First-principles data

According to ωB97M-V/SMD//B3LYP-D4, the aqueous-phase hydrolysis of the Ge-O linkage by water in the Ge(OH)3-OGeH3 cluster representing GeO2 (associative reaction in pure water with 3 more waters included explicitly) (remark: this method missed its lab check; the change with temperature is unreliable) has a maximum Gibbs energy rise from the reactants or any minimum to a later transition state at 80 °C of 77.6 kJ/mol, a log10 k (Eyring, per bond, k in s⁻¹, 80 °C, pure water) of 1.4, a maximum Gibbs energy rise from the reactants or any minimum to a later transition state at 160 °C of 93.9 kJ/mol and a log10 k (Eyring, per bond, k in s⁻¹, 160 °C, pure water) of 1.6.
At the ωB97M-V/SMD//B3LYP-D4 level, the cleavage of the Si–O bond by HF in water for the Si(OSiH3)2F-OSiH3 cluster model of SiO2 (microsolvated by 3 extra waters, 1 mol/L etchant, associative route) (remark: this method missed its lab check; the change with temperature is unreliable) shows a maximum Gibbs energy rise from the reactants or any minimum to a later transition state at 80 °C of 51.6 kJ/mol and a log10 of the reaction rate per bond in 1/s from the Eyring equation at 80 °C with 1 M etchant of 5.2.
According to ωB97M-V/SMD//B3LYP-D4, the aqueous cleavage of the B-O bond of B(OH)2-OSi(OH)3 (a cluster model of borosilicate glass) by HCl (3 further explicit waters, etchant at 1 mol/L, its parts already together, associative path) (remark: this method missed its lab check; the change with temperature is unreliable) has a maximum Gibbs energy rise from the reactants or any minimum to a later transition state at 80 °C of 100.9 kJ/mol and a log10(k_Eyring/s⁻¹) per bond at 80 °C with 1 mol/L pre-associated etchant of -2.1.
At the ωB97M-V/SMD//B3LYP-D4 level, the aqueous cleavage of the Si-O bond of Si(OH)2-O in the ring Si(OH)2O(SiH2O)2 (a cluster model of strained SiO2) by HF with H3O⁺ (with 3 extra water molecules treated explicitly, 1 mol L⁻¹ preassembled etchant, via an associative pathway) (remark: this method missed its lab check; the change with temperature is unreliable) shows a maximum Gibbs energy rise from the reactants or any minimum to a later transition state at 80 °C of 73.4 kJ/mol and a log10(k_Eyring/s⁻¹) per bond at 80 °C with 1 mol/L pre-associated etchant of 2.0.
According to ωB97M-V/SMD//B3LYP-D4, Mo-O bond breaking by H2O2(aq), without O-O scission, in MoO3 modeled as a MoO2(OH)-OMoO2OH cluster (3 added explicit waters, c(etchant) = 1 mol/L, via initial addition of the new group to the metal) (remark: this method missed its lab check; the change with temperature is unreliable; the metal has fewer neighbors than in many solids, so may react far more easily than its film; the metal may hold too few waters; ωB97M-V's barriers on metals are below measured ones; forms with a further bridge, which can be much lower, were left out) has a maximum Gibbs energy rise from the reactants or any minimum to a later transition state at 80 °C of 67.2 kJ/mol and a log10 of the reaction rate per bond in 1/s from the Eyring equation at 80 °C with 1 M etchant of 2.9.
According to ωB97M-V/SMD//B3LYP-D4, the aqueous cleavage of the Si-N bond of SiCl(OH)2-NHSiH3 (a cluster model of nitride with leftover Cl) by water (helped by H3PO4) (microsolvated by 3 extra waters, 1 mol/L etchant, associative route) (remark: this method missed its lab check; the change with temperature is unreliable; ωB97M-V's Si-N barriers are far below those from measured etch rates) has a maximum Gibbs energy rise from the reactants or any minimum to a later transition state at 80 °C of 61.0 kJ/mol, a log10 of the reaction rate per bond in 1/s from the Eyring equation at 80 °C with 1 M etchant of 3.8, a maximum Gibbs energy rise from the reactants or any minimum to a later transition state at 160 °C of 78.8 kJ/mol and a log10 of the reaction rate per bond in 1/s from the Eyring equation at 160 °C with 1 M etchant of 3.4.
At the ωB97M-V/SMD//B3LYP-D4 level, Si–O bond cleavage in Si(OH)2F-OSi(OH)3 (a cluster model of SiO2) by F⁻ in aqueous solution (microsolvated by 3 extra waters, 1 mol/L etchant, associative route) (remark: this method missed its lab check; the change with temperature is unreliable) shows a maximum Gibbs energy rise from the reactants or any minimum to a later transition state at 80 °C of 65.7 kJ/mol and a log10 of the reaction rate per bond in 1/s from the Eyring equation at 80 °C with 1 M etchant of 3.1.
According to ωB97M-V/SMD//B3LYP-D4, Ge–Si bond cleavage in GeH(GeH3)(SiH3)-SiH3 (a cluster model of SiGe) by F⁻ in aqueous solution (reactants plus 3 explicit H2O, etchant conc. 1 M, direct non-adduct route) (remark: this method missed its lab check; the change with temperature is unreliable; ωB97M-V's barriers for Ge and SiGe are far above those from measured etch rates) has a maximum Gibbs energy rise from the reactants or any minimum to a later transition state at 80 °C of 186.2 kJ/mol and a log10 of the reaction rate per bond in 1/s from the Eyring equation at 80 °C with 1 M etchant of -14.7.
At the ωB97M-V/SMD//B3LYP-D4 level, Si-O scission by OH⁻(aq) in Si(OH)3-OHf(OH)3 (Hf silicate cluster) (microsolvated by 3 extra waters, 1 mol/L etchant, associative route) (remark: this method missed its lab check; the change with temperature is unreliable; the metal has fewer neighbors than in many solids, so may react far more easily than its film; the metal may hold too few waters; forms with a further bridge, which can be much lower, were left out) shows a maximum Gibbs energy rise from the reactants or any minimum to a later transition state at 80 °C of 78.9 kJ/mol and a log10 of the reaction rate per bond in 1/s from the Eyring equation at 80 °C with 1 M etchant of 1.2.
According to ωB97M-V/SMD//B3LYP-D4, HF-induced Si–C bond rupture in Si(OH)F2-CH2SiH3 (a molecular model of SiC or SiCO) in aqueous media (microsolvated by 3 extra waters, 1 mol/L etchant, associative route) (remark: this method missed its lab check; the change with temperature is unreliable) has a maximum Gibbs energy rise from the reactants or any minimum to a later transition state at 80 °C of 156.1 kJ/mol and a log10 of the reaction rate per bond in 1/s from the Eyring equation at 80 °C with 1 M etchant of -10.2.
According to ωB97M-V/SMD//B3LYP-D4, the aqueous cleavage of the Hf-O bond of HfF3-OSi(OH)3 (a cluster model of a silicate of Hf) by acid hydrolysis with H3O⁺ (3 additional explicit water molecules, 1 M etchant, hydrolysis) (remark: this method missed its lab check; the change with temperature is unreliable; the metal has fewer neighbors than in many solids, so may react far more easily than its film; the metal may hold too few waters; ωB97M-V's barriers on metals are below measured ones; forms with a further bridge, which can be much lower, were left out) has a maximum Gibbs energy rise from the reactants or any minimum to a later transition state at 80 °C of 29.2 kJ/mol, a log10 of the reaction rate per bond in 1/s from the Eyring equation at 80 °C with 1 M etchant of 8.5, a maximum Gibbs energy rise from the reactants or any minimum to a later transition state at 160 °C of 30.7 kJ/mol and a log10 of the reaction rate per bond in 1/s from the Eyring equation at 160 °C with 1 M etchant of 9.2.
At the ωB97M-V/SMD//B3LYP-D4 level, the aqueous oxidation of the Si-H bond of Si(OSiH3)3-H (a cluster model of silicon's native oxide) by peracetic acid with HF (stepwise oxidation by 1 molar preassociated etchant with 3 added explicit waters) (remark: this method missed its lab check; the change with temperature is unreliable) shows a maximum Gibbs energy rise from the reactants or any minimum to a later transition state at 80 °C of 127.1 kJ/mol and a log10(k_Eyring/s⁻¹) per bond at 80 °C with 1 mol/L pre-associated etchant of -5.9.